Calculated properties

Compound  Symmetry  Method  Result
HfMoCo4  F-43m  DFT (r2SCAN)  magnetic moment at the Hf site -0.14 Bohr magnetons; magnetic moment at the Mo site 1.05 Bohr magnetons; magnetic moment at the Co site 1.76 Bohr magnetons
tetragonal DyZn5Al3  I4/mmm  DFT (r2SCAN)  mean Bader effective charge QB of Dy 1.38 e; mean Bader effective charge QB of Zn -0.51 e; mean Bader effective charge QB of Al 0.39 e
Cs3Sn2I4Br3  Imm2  r2SCAN+rVV10  average atomic basin volume of cesium from Bader analysis 42.9 Å^3; average atomic basin volume of tin from Bader analysis 22.8 Å^3; average atomic basin volume of iodine from Bader analysis 55.7 Å^3; average atomic basin volume of bromine from Bader analysis 41.4 Å^3
tetragonal Mg4ZrAg  P4/mmm  DFT (r2SCAN)  C_abs/V of a small sphere in water (400–700 nm) 12 μm²/μm³; C_abs/V of a small sphere in water (700–1350 nm) 5.0 μm²/μm³
orthorhombic GdY2PdPt2In3  Amm2  DFT (r2SCAN)  mean Bader effective charge QB of Gd 1.57 e; mean Bader effective charge QB of Y 1.73 e; mean Bader effective charge QB of Pd -1.17 e; mean Bader effective charge QB of Pt -1.85 e; mean Bader effective charge QB of In -0.06 e
hexagonal PrIr3B2  P6/mmm  DFT (r2SCAN)  unscreened Drude plasma energy 4.15 eV; minimum principal-axis bare plasma energy ħω_p,min 3.55 eV; energy of the lowest plasmon mode 14.16 eV; solar absorptance of an opaque sample 46 %; daylight transmittance of a 10 nm film 21 %; hyperbolic window width 0.00 eV
tetragonal YAuIn5  P4/mmm  DFT (r2SCAN)  interband contribution to ε2 at 3 eV 15; interband contribution to ε2 at 5 eV 4.0
monoclinic Li3YSc2Se6  C2/m  hybrid DFT (HSE06)  computed smallest valence-to-conduction band separation at the same k-point 2.76 eV; computed fundamental gap including spin–orbit effects 2.02 eV; computed minimum direct band gap with spin-orbit coupling 2.73 eV
orthorhombic KTl2VS4  Pmn21  r2SCAN+rVV10  average atomic basin volume of potassium from Bader analysis 22.4 Å^3; average atomic basin volume of thallium from Bader analysis 32.0 Å^3; average atomic basin volume of vanadium from Bader analysis 10.0 Å^3; average atomic basin volume of sulfur from Bader analysis 34.8 Å^3
trigonal NdAl2Ge2  P-3m1  DFT (r2SCAN)  resistivity × MFP, worst axis 79.5 ×10⁻¹⁶ Ω m²
cubic NiCu7  Fm-3m  DFT (r2SCAN)  Ni 3d orbital occupancy per atom 9.0; nickel 3d band centre (filled states only, Fermi level at zero) -1.38 eV; Cu 3d orbital occupancy per atom 9.8; copper 3d band centre (filled states only, Fermi level at zero) -2.95 eV
hexagonal Sc4C2SbS  P-6m2  DFT (r2SCAN)  mean imaginary part of the interband dielectric function from 800 to 2500 nm 15
CaMoO3(SeO3)  P-1  DFT (r2SCAN)  energy separation between the two highest valence bands 0.01 eV
tetragonal Sr2PdSn8  P4/mmm  DFT (r2SCAN)  11 component of the elastic stiffness tensor in Voigt notation 80.4 GPa; 12 component of the elastic stiffness tensor in Voigt notation 37.7 GPa; 13 component of the elastic stiffness tensor in Voigt notation 36.3 GPa; 33 component of the elastic stiffness tensor in Voigt notation 83.0 GPa; 44 component of the elastic stiffness tensor in Voigt notation 22.7 GPa; 66 component of the elastic stiffness tensor in Voigt notation 29.3 GPa
tetragonal Fe4Al3B2  P4/mmm  DFT (r2SCAN)  Fe 3d orbital occupancy per atom 7.0; iron 3d band centre (filled states only, Fermi level at zero) -2.11 eV; Al 3p orbital occupancy per atom 2.2; aluminum 3p band centre (filled states only, Fermi level at zero) -4.71 eV; B 2p orbital occupancy per atom 2.7; boron 2p band centre (filled states only, Fermi level at zero) -4.55 eV
rhombohedral K2Ir(IO3)6  R-3  DFT (r2SCAN)  K 3p orbital occupancy per atom 6.0; occupied K 3p band center relative to the valence band maximum -11.91 eV; Ir 5d orbital occupancy per atom 6.6; occupied Ir 5d band center relative to the valence band maximum -3.18 eV; I 5p orbital occupancy per atom 2.2; occupied I 5p band center relative to the valence band maximum -5.94 eV